- Ti migration along the hcp Ru (10-11)[1-210] symmetric tilt GB: RPBE (remark: the same calculation in r2SCAN missed its lab check) ΔE for moving the solute from its most stable bulk Ru site to the segregation site (negative = downhill) -0.25 eV